First-principles data

With GGA-PBEsol, we obtain for intermetallic ScTiRh2 (space group P4/mmm) a N(E) within ~0.2 eV of EF of 0.723 states/eV per atom and a mean magnitude of the group velocity on the Fermi surface of 3.420 10⁵ m/s.
With TM, we obtain for VPSe (space group Immm) a N(E) within ~0.2 eV of EF of 0.579 states/eV per atom, a DOS spin polarization near EF of 29.18 % and a maximum atom-resolved spin moment of 0.661 μ_B.
With LDA (VWN), we obtain for iron ruthenium antimonide (FeRu6Sb) (space group P4/mmm) (in the FeNi6Sb lattice) a N(E) within ~0.2 eV of EF of 0.801 states/eV per atom.
Calculations on molybdenum indium oxide (MoInO2) (space group R-3m) with TASK yield a N(E) within ~0.2 eV of EF of 0.419 states/eV per atom and a mean magnitude of the group velocity on the Fermi surface of 6.190 10⁵ m/s.
With r²SCAN, we obtain for cobalt aluminum silicide (Co3Al2Si) (space group P-3m1) a N(E) within ~0.2 eV of EF of 0.325 states/eV per atom, a DOS spin polarization near EF of 56.19 % and a maximum atom-resolved spin moment of 0.656 μ_B.
With TASK, we obtain for Ta4Mo2C3 (space group P3m1) (on the lattice of Ta4Cr2C3) (remark: doubtful: the average over energy may be far from the value at the Fermi level itself, and can even change the other way) a N(E) within ~0.2 eV of EF of 0.283 states/eV per atom.
Calculations on intermetallic W2Pt4Ni3 (space group C2/m) with r²SCAN yield a N(E) within ~0.2 eV of EF of 0.444 states/eV per atom.
With GGA-PBEsol, we obtain for MnPtCoAl (space group F-43m) a N(E) within ~0.2 eV of EF of 0.229 states/eV per atom, a mean magnitude of the group velocity on the Fermi surface of 7.070 10⁵ m/s, a DOS spin polarization near EF of 84.82 %, a G_VRH of 83.71 GPa, a VRH Young's modulus of 220.9 GPa and an elastic stiffness c11 of 264.6 GPa.